DFT results

When orthorhombic manganese(II) chloride (space group Pnnm) is calculated with r2SCAN+U, the largest altermagnetic splitting is 0.38 eV, the mean altermagnetic splitting is 0.090 eV and the lead of the best altermagnetic order over the best other is 13.1 meV per magnetic atom.